Ca2BiTaO6 (Pmm2) by HSE -> calculated band gap 2.49 eV
orthorhombic ordered Ga<sub>0.2</sub>Al<sub>0.8</sub>P<sub>0.6</sub>As<sub>0.4</sub> (No. 44), under biaxial strain of +3% in the (001) plane by GGA-PBE -> hole mass (harmonic mean over directions) 0.254 m_e, energy relative to the unstrained cell 13.70 meV/atom, mean in-plane stress, positive in tension 3.266 GPa
monoclinic W<sub>2</sub>MoGe<sub>2</sub>Si<sub>4</sub> (No. 8), -1.5% [010] uniaxial strain by MACE-MPA-0 (machine-learned potential) -> volume 14.0 Å³ per atom
stannous sulfide, freestanding sheet, uniaxial ε = +1.6% along the shortest lattice translation by HSE (remark: doubtful: the k-points may have missed a band edge, or a crossing of bands) -> electron affinity 2.94 eV